First-principles data

With r²SCAN, we obtain for the (100) facet of NiFeCaSi2 (#119) (7.7 Å thick) a magnetization M of 0.44 μB/atom.